Q: What does r²SCAN give for an In atom (bonded to 5 O and 1 H; to 6 O without the defect; 2.08 Å from the defect) at an O vacancy holding one H (charge +1; as H on metal; the missing O was bonded to 4 In; nearest metals In at 2.0 Å, In at 2.3 Å, In at 2.6 Å, In at 2.7 Å and Ga at 3.4 Å) in amorphous In-Ga-Zn oxide (In:Ga:Zn = 10:1:1) (remark: such values missed their lab check, which had only other elements; a learned potential made the glass)?
A: The quadrupole coupling C_Q of ¹¹⁵In is -90 MHz and the field-gradient asymmetry η is 0.20.

Q: What does r²SCAN on r²SCAN+rVV10 geometries give for a C atom (in C9H17N2Zr; bonded to H, 2 C and Zr; one of 5 alike) of reacted ZrCp(NMe2)3 (split into C9H17N2Zr (on Ir) and C2H6N (on Ir)) on clean Ir(111) (adsorption density 0.98 nm⁻²) (remark: other products may be lower)?
A: The Bader charge of C (ground state) is -0.18 e and the range of the initial-state C 1s shifts over the like atoms (highest less lowest) is 0.26 eV.

Task: estimate the harmonic transition-state theory on r²SCAN+rVV10//rev-vdW-DF2 result for MoF₆* → MoF₅* + F* on Si-terminated tetragonal MoSi₂(112) with 9.7 F/nm² preadsorbed (A = 1.24 nm²) (remark: the same calculation in rev-vdW-DF2 missed its lab check on clean surfaces' barriers; the surface itself rearranges; the layer rearranges into a higher form than its reference, and a lower one may exist; an adsorbed state may be short-lived; the barrier may be too high, as the path starts above the reactants' lowest state; may include a further rebuilding of the surface).
Answer: log10 of the forward rate constant in s⁻¹ (200 °C) 9.8, log10 of the forward rate constant in s⁻¹ (300 °C) 10.3 and log10 of the forward rate constant in s⁻¹ (400 °C) 10.7

Task: estimate the HSE06 on r²SCAN+rVV10 geometries result for anatase TiO₂:Zn (1 Zn replacing Ti, 1 O vacancy, 12-formula-unit cell) (minimum-energy configuration among those examined, at zero applied stress) (remark: the same calculation in r2SCAN+rVV10 missed its lab check; these methods wrongly put other TiO2 phases below rutile).
Answer: energy relative to the rutile phase -88.4 meV per formula unit

Q: What does r²SCAN+rVV10//rev-vdW-DF2 give for CH₂C(CH)OH* dissociation to CH₂C(CH)O* + H* at the (10-11) surface of ruthenium (remark: the same calculation in rev-vdW-DF2 missed its lab check)?
A: The activation barrier from the adsorbed reactant is 0.93 eV.

Q: What does LAK on r²SCAN geometries give for an O atom (bonded to 2 In, 1 Ga and 1 Zn; 3.87 Å from the defect) at interstitial H (charge +1; as a hydroxyl; nearest metals Zn at 2.5 Å, In at 2.6 Å, Ga at 3.0 Å, In at 3.0 Å and In at 3.2 Å) in amorphous InGaZnO4 (remark: such values missed their lab check; a learned potential made the glass; includes a lasting rearrangement of the glass)?
A: The quadrupole coupling C_Q of ¹⁷O is -2.91 MHz.

Task: estimate the transition-state theory on r²SCAN+rVV10 result for RuO4 adsorbed on a full inhibitor layer of 1,2,4-triazole (bound by triazole → C2H2N3* + ½ H2; 5.4 per nm²) on clean Cu(111) (supercell area of 1.48 nm²) (remark: not checked against measurements; it binds more strongly between the inhibitors; with estimated vibrations).
Answer: Arrhenius activation energy of molecular desorption (250 °C) 0.37 eV, log10 of the prefactor of molecular desorption in s⁻¹ (250 °C) 15.4, log10 of the rate constant of molecular desorption in s⁻¹ (150 °C) 11.0, log10 of the rate constant of molecular desorption in s⁻¹ (250 °C) 11.8 and log10 of the rate constant of molecular desorption in s⁻¹ (350 °C) 12.4

Task: estimate the harmonic transition-state theory on r²SCAN+rVV10//rev-vdW-DF2 result for the reaction Ti(N(CH3)2)3* → Ti(N(CH3)2)2* + N(CH3)2* on Al-terminated γ-TiAl(110) (remark: the same calculation in rev-vdW-DF2 missed its lab check on barriers; the energy of spin polarization is rev-vdW-DF2's; the program warned about an electronic state; the slab's lower magnetic state isn't used).
Answer: log10 of the forward rate constant in s⁻¹ (200 °C) 1.1, log10 of the forward rate constant in s⁻¹ (300 °C) 3.1, log10 of the forward rate constant in s⁻¹ (400 °C) 4.6 and log10 of the backward rate constant in s⁻¹ (300 °C, per site at unit coverages) 3.1

Q: What does r²SCAN give for a germanium atom occupying a nitrogen lattice site (Ge_{N}) in 2H-AlN (spin magnetic moments of 2 and 3 μB in charge states +3 and +2, respectively) (remark: one charge is never the lowest (negative U); this method missed its lab check)?
A: The transition level above valence band (+3/+2) is 0.28 eV and the transition level below conduction band (+3/+2) is 4.62 eV.

Task: estimate the r²SCAN+rVV10 result for the etch step (*Si)Si(OH)3 + H2O(g) → *SiH + Si(OH)4(g) (H2O breaking the last Si-Si back bond; once the site has reacted with 2 H2O) on Si₀.₅Ge₀.₅(100)(2×1) with two H per dimer (one on each atom) (site: Si, initial bonds (Å): O 1.63, O 1.64, O 1.65, Si 2.36, bond broken: 2.36 Å, cell area: 1.22 nm²) (remark: its k-points omit Γ, so the gap may be too wide; one random arrangement of the alloy).
Answer: highest occupied level of the slab (before the step, relative to vacuum) -5.15 eV and lowest unoccupied level of the slab (before the step, relative to vacuum) -3.36 eV

Q: What does optB88-vdW//r²SCAN+rVV10 give for MoCl5 adsorbed on a full inhibitor layer of methanethiol (bound by MeSH + OH* → CH3S* + H2O; 4.5 per nm²), less one molecule per cell, on amorphous Al₂O₃ with 7.2×10¹⁴ OH/cm² (supercell area of 1.11 nm²) (remark: not checked against measurements; includes a rearrangement of the surface; one patch of a glass that a learned potential made; the slab has a lower form)?
A: The molecular adsorption energy (negative if bound) is -1.75 eV.

Task: estimate the ωB97M-V//ωB97X-D3(BJ) result for the gas-phase reaction WO₂F₂⁻ → WOF₂ + O⁻ (remark: not checked against measurements).
Answer: dissociation energy at 0 K 7.18 eV

Task: estimate the a collision-limit estimate on PBE0-D3(BJ) result for the gas-phase reaction BCl2(Me-amd) → BCl2 + Me-amd (Me-amd: N,N'-dimethylacetamidinato) (remark: not checked against measurements).
Answer: log10 of an upper bound on the high-pressure rate constant in s⁻¹ (200 °C) -36.5, log10 of an upper bound on the high-pressure rate constant in s⁻¹ (300 °C) -26.7 and log10 of an upper bound on the high-pressure rate constant in s⁻¹ (400 °C) -19.8

Q: What does a mean-field microkinetic model on optB88-vdW//rev-vdW-DF2 (worse than guessing on published processes) give for thermal atomic layer deposition of PtSi from sequential PtCl₂(CO)₂ and SiH₂Cl₂ pulses on the silicon-terminated PtSi(011) surface (lattice parameters b < a < c) (doses: 10 Pa for 2 s then 100 Pa for 10 s, with 5 s purges) (remark: this model missed its lab check; growth from the precursor alone may be false; the model has no sink for the precursor's carbon, so any that stays limits growth; no sign that the precursor is stable; some by-products' volatility is assumed; saturation is unsure, as dense layers rebuild the surface; a dose's limit may be the assumed depth at some temperatures)?
A: The highest temperature of the ALD window (scanned from 50 to 400 °C) is 400 °C.

Task: estimate the r²SCAN on r²SCAN+rVV10 geometries result for reacted BuSH (split into C4H9S (on Zr) and H (on O)) on hydroxylated m-ZrO₂(-111) slab with 4.5 bridge-bonded OH per nm² of surface (adsorption density 0.75 nm⁻²) (remark: other products may be lower).
Answer: shift of the vacuum level by the adsorbate (relative to the adsorbate-free surface) 0.10 eV

Q: What does RPBE//rev-vdW-DF2 give for H atom transfer from adsorbed CH₃CNC(CH₂)CH₂ to the Al-terminated θ-CuAl₂(001) surface, leaving CH₂C(CH₂)NCCH₂* (remark: not checked against measurements; the surface itself rearranges)?
A: The reaction energy (each species adsorbed separately) is 0.23 eV.